Calculated properties

Crystal, Theory, Nearest-neighbor Ru distance at the step foot [Å], Atoms-in-molecules (Bader) charge at the step foot [e], Hirshfeld local magnetic moment magnitude at the bottom of the step [μB]
single Bi adatom at a square-microfacet (A-type) step on the Ru(0001) surface, DFT (PBEsol), 2.84, 0.24, 0.00